Computed values

[PBEsol] HfTaAl4 [F-43m], neutral Al-on-Ta antisite, 24-atom cell: DOS near EF (about ±0.4 eV) = 0.461 states/eV per atom
[r2SCAN] Rh3Sn4 [R-3m], Ag substituting for Rh (next to 2 Rh and 6 Sn), 1 in 12: lattice parameter along the a axis = 4.138 Å, unit-cell parameter c = 28.76 Å, avg. dopant–NN distance (8 neighbors) = 2.831 Å, lattice volume change on a per-atom basis = 1.114 %